Computed values

Ba2SrCu2 in P4/mbm; DFT (r2SCAN); magnitude of e²qQ/h at the Sr site: 6.47 MHz; highest-frequency Sr NQR line: 1.08 MHz; electric field gradient Vzz at Cu: -2.48 ×10²¹ V/m²; ηQ(Cu): 0.97; magnitude of e²qQ/h at the Cu site: 13.2 MHz; highest-frequency Cu NQR line: 7.57 MHz
NbVPt4 in Pmmm; DFT (r2SCAN); magnitude of e²qQ/h at the V site: 3.36 MHz; highest-frequency V NQR line: 0.687 MHz
Ni2IrSb6 in P-31m; DFT (r2SCAN); magnitude of e²qQ/h at the Sb site: 266 MHz; highest-frequency Sb NQR line: 78.4 MHz
Pd6GaAs in P4/mmm; DFT (r2SCAN); magnitude of e²qQ/h at the As site: 4.29 MHz; highest-frequency As NQR line: 2.14 MHz
Sr2MgIr3Sb4 in P-4m2; DFT (r2SCAN); magnitude of e²qQ/h at the Mg site: 0.969 MHz; highest-frequency Mg NQR line: 0.291 MHz
Sr2TiNbO6 in C2/m; r2SCAN+U; magnitude of e²qQ/h at the Ti site: 0.589 MHz; highest-frequency Ti NQR line: 0.122 MHz; electric field gradient Vzz at Nb: 0.33 ×10²¹ V/m²; ηQ(Nb): 0.59; magnitude of e²qQ/h at the Nb site: 2.57 MHz; highest-frequency Nb NQR line: 0.416 MHz
Ag3Zn2Al in P4/mmm; DFT (r2SCAN); magnitude of e²qQ/h at the Al site: 1.38 MHz; highest-frequency Al NQR line: 0.414 MHz
CsCu2IBrCl in P2_1/m; r2SCAN+rVV10; magnitude of e²qQ/h at the Cl site: 16.6 MHz; highest-frequency Cl NQR line: 9.27 MHz